crystal & space group & functional & mean atomic volume [Å³ per atom] \\
\hline
Cd2Zn2PS2Br & P2221 & r2SCANh & 24.1 \\
MgCdAs4 & P2221 & r2SCAN meta-GGA & 24.8 \\